{"formula": "gaseous InEt", "xc": "PBE0-D3(BJ)", "magnitude of the dipole moment [D]": 0.20, "HOMO level [eV]": -5.18, "calculated HOMO–LUMO gap [eV]": 3.66, "zero point energy [kJ mol⁻¹]": 164.4, "standard molar entropy S°_m(298 K) [J/(mol K)]": 306, "harmonic wavenumber of the strongest infrared band [1/cm]": 3009}
{"formula": "isolated system of one neutral tin atom and one neutral osmium atom", "case": "μ < 0 if Os is δ−, lowest-energy electronic solution found", "xc": "scalar-relativistic r2SCAN", "net electric dipole at a pair distance of 0.9 Å [D]": 0.02, "net electric dipole at a pair distance of 1 Å [D]": 0.63, "net electric dipole at a pair distance of 1.1 Å [D]": 0.68, "net electric dipole at a pair distance of 1.2 Å [D]": 0.51, "net electric dipole at a pair distance of 1.3 Å [D]": 0.25, "net electric dipole at a pair distance of 1.4 Å [D]": -0.17}
{"formula": "gaseous Rh(C15H27Si)(C6H10) (C15H27Si has SMILES Cc1c(C)c([Si](C)(C)C(C)(C)C)[c-](C)c1C, C6H10 has SMILES C=C(C)C(=C)C)", "case": "from the crystal with space group P-1, 2 formula units per primitive cell", "xc": "rev-vdW-DF2", "net dipole moment [D]": 2.03, "average Rh-C bond distance [Å]": 2.180}
{"formula": "gaseous MoO2Cl2(NHMe2)", "xc": "PBE0-D3(BJ)", "magnitude of the dipole moment [D]": 5.71, "HOMO level [eV]": -8.59, "calculated HOMO–LUMO gap [eV]": 5.35, "zero point energy [kJ mol⁻¹]": 278.5, "standard molar entropy S°_m(298 K) [J/(mol K)]": 437, "harmonic wavenumber of the strongest infrared band [1/cm]": 1002}
{"formula": "isolated system of one neutral helium atom and one neutral chlorine atom", "case": "μ < 0 if Cl is δ−, lowest-energy electronic solution found", "xc": "scalar-relativistic r2SCAN", "net electric dipole at a pair distance of 1.2 Å [D]": -1.59, "net electric dipole at a pair distance of 1.3 Å [D]": -1.38, "net electric dipole at a pair distance of 1.4 Å [D]": -1.19, "net electric dipole at a pair distance of 1.5 Å [D]": -1.02, "net electric dipole at a pair distance of 1.6 Å [D]": -0.86, "net electric dipole at a pair distance of 1.8 Å [D]": -0.58}
{"formula": "gaseous AsO(OH)2", "case": "name: dihydroxooxoarsenic", "xc": "ωB97M-V without VV10//ωB97X-D3(BJ)", "magnitude of the dipole moment [D]": 2.68}
{"formula": "gaseous Zr(hmds)2Cl2", "case": "from the crystal with space group P212121, 4 formula units per primitive cell, hypothetical packing copied from the Ti analogue", "xc": "rev-vdW-DF2", "net dipole moment [D]": 3.06, "average Zr-Cl bond distance [Å]": 2.379, "average Zr-N bond distance [Å]": 2.047}
{"formula": "gaseous NbOBr2", "case": "name: dibromooxoniobium", "xc": "ωB97M-V without VV10//ωB97X-D3(BJ)", "magnitude of the dipole moment [D]": 0.94}
{"formula": "isolated system of one neutral iron atom and one neutral yttrium atom", "case": "μ < 0 if Y is δ−, lowest-energy electronic solution found", "xc": "scalar-relativistic r2SCAN", "net electric dipole at a pair distance of 2 Å [D]": 2.67}
{"formula": "gaseous AlH2(OEt)", "case": "name: ethoxodihydridoaluminium", "xc": "ωB97M-V without VV10//ωB97X-D3(BJ)", "magnitude of the dipole moment [D]": 0.96}
{"formula": "gaseous GeF4(C2H4)", "xc": "PBE0-D3(BJ)", "magnitude of the dipole moment [D]": 0.98, "HOMO level [eV]": -8.32, "calculated HOMO–LUMO gap [eV]": 6.50, "zero point energy [kJ mol⁻¹]": 163.0, "standard molar entropy S°_m(298 K) [J/(mol K)]": 422, "harmonic wavenumber of the strongest infrared band [1/cm]": 792}
{"formula": "gaseous [InMe2I]2", "xc": "PBE0-D3(BJ)", "magnitude of the dipole moment [D]": 0.03, "HOMO level [eV]": -7.13, "calculated HOMO–LUMO gap [eV]": 6.37, "zero point energy [kJ mol⁻¹]": 378.8, "standard molar entropy S°_m(298 K) [J/(mol K)]": 595, "harmonic wavenumber of the strongest infrared band [1/cm]": 749}